Calculated properties

| Compound | Space group | Theory | Remark | Magnetic moment [μB/atom] |
|---|---|---|---|---|
| NbFe2 | P63/mmc | r2SCAN+rVV10 | - | 1.45 |
| delafossite AgCrO2 | R-3m | r2SCAN+U | - | 0.00 |
| MgHfZn$_{2}$ | P6$_{3}$/mmc | r²SCAN | - | 0.00 |
| Cs$_{5}$Pt$_{4}$In | I-4 | r²SCAN | - | 0.00 |
| Sc$_{3}$TiMnP$_{5}$ | R-3m | r2SCAN+rVV10 | the magnetic order is undecided | 0.15 |
| Ba$_{3}$La$_{2}$Sb$_{4}$ | P-1 | r²SCAN | - | 0.00 |
| Mg$_{2}$Ti$_{2}$Se$_{5}$ | I4/mmm | r2SCAN+rVV10 | - | 0.00 |
| Cu$_{2}$FeF$_{6}$ | Pnnn | r2SCAN+U | - | 0.44 |
| Zn$_{2}$GeN$_{2}$ | C2/m | r²SCAN | - | 0.00 |
| La$_{2}$Y$_{2}$MnFe$_{3}$O$_{12}$ | P2$_{1}$/c | r²SCAN | - | 0.00 |
| TiGe$_{2}$F$_{9}$ | P-1 | r²SCAN | - | 0.00 |
| In$_{3}$C | R-3m | r²SCAN | - | 0.00 |